When gaseous LaO (name: lanthanum monoxide) is calculated with ωB97M-V without VV10//ωB97X-D3(BJ), the dipole moment is 3.74 D.
We ran harmonic transition-state theory on rev-vdW-DF2 on the reaction SiH3OC(CH3)(CHC(CH3)(O))* → acac* + SiH3* on Sc/Si-terminated ScSi(010) (axes c < a < b) (acac: acetylacetonate) (remark: this method missed its lab check on barriers; the program warned about an electronic state; a lower, chelated state may have been missed; it probably has a faster way to split) and found that its log10 of the forward rate constant in s⁻¹ (200 °C) is 11.3, its log10 of the forward rate constant in s⁻¹ (300 °C) is 11.6 and its log10 of the forward rate constant in s⁻¹ (400 °C) is 11.9.
We ran r2SCAN + T-matrix and Boltzmann transport on an As_Ga center in wurtzite gallium mononitride (charge state 0, defect concentration 1×10²⁰ cm⁻³, orientational average) (remark: this method missed its lab check) and found that its reduction of the lattice thermal conductivity at 300 K is 52 % and its added thermal resistivity at 300 K is 4.5 m K/kW.
We ran optB88-vdW//rev-vdW-DF2 on AlH3(ads) → AlH2(ads) + H(ads) on Al-terminated θ-phase CuAl2(001) (remark: the same calculation in rev-vdW-DF2 missed its lab check; the saddle is mainly another motion than the bond's breaking) and found that its activation barrier from the adsorbed reactant is 0.48 eV and its energy of the transition state relative to the gas-phase reactant is -1.44 eV.